DFT results

* ZnAu2F8 in P2_1/c: vdW-DF2 calculated largest E_g near the Fermi energy 1.867 eV, calculated energy of the lowest unoccupied state relative to the highest occupied state 1.867 eV
* HfCrRuAl in F-43m: mBEEF hole eff. mass (directional harmonic avg.) 0.189 mₑ, maximum site-projected spin moment 3.186 Bohr magnetons